Q: What does DFT (r2SCAN) give for the (010) face of Co8Fe2MnNi [Cmm2] (film thickness 5.2 Å) (remark: doubtful: it includes the strain energy of another functional's geometry)?
A: The surface energy is 2.28 J/m2.

Task: estimate the SevenNet-l3i5 (machine-learned potential) result for Al2Ni3Pd6Pt5 [C2].
Answer: energy of mixing from Pt4Pd3Al and Ni4Pd3Al in the I4/mmm structure -10.82 meV/atom